At the r2SCAN+rVV10 level, Rb2Ce2USe6 (C2/m, No. 12) shows a splitting between the top valence band and the next same-spin band of 0.00 eV and a splitting between the highest spin-up and highest spin-down valence states of 1.62 eV.
According to r2SCAN+U, TiWO4 (P2/m, No. 10) has a mean Bader effective charge Q_B of Ti of 2.41 e, a mean Bader effective charge Q_B of W of 2.54 e and a mean Bader effective charge Q_B of O of -1.24 e.
According to r2SCAN+U+rVV10, Tl2VHCl6 (P21/c, No. 14) has an electric field gradient V_zz at H of 0.52 ×10²¹ V/m², a hydrogen electric field gradient (EFG) asymmetry parameter of 0.06, a H quadrupolar coupling constant C_Q (absolute value) of 0.036 MHz and a maximum hydrogen nuclear quadrupole resonance (NQR) frequency of 0.028 MHz.
At the DFT-r2SCAN level, Sc2PdPt9 (P4/mmm, No. 123) shows a formation enthalpy of -0.75 eV/atom.
At the r2SCAN+rVV10 level, TlAsP2Se6 (P21, No. 4) shows a formation enthalpy of -0.20 eV/atom.
At the r2SCAN+rVV10 shifted to the HSE06 gap level, Cs4Br3Cl (Cmmm, No. 65) shows a static refractive index n(0) of 1.61, an electronic dielectric constant of 2.59, an index of refraction n for 589 nm light of 1.63, a long-wavelength Δn of 0.000, a Δn(589 nm) of 0.001 and an Abbe value of 40.
At the r2SCAN+rVV10 level, FrAuBr3 (I4/mmm) shows an average volume per atom of 33.8 Å3/atom.
At the r2SCAN+rVV10 shifted to the HSE06 gap level, Pt2TiS6 (C2/m) shows a static refractive index n(0) of 3.38, an electronic dielectric constant of 11.5, an index of refraction n for 589 nm light of 3.63, a long-wavelength Δn of 0.789, a Δn(589 nm) of 1.786 and an absorption threshold for vertical transitions at α = 1 μm⁻¹ of 1.66 eV.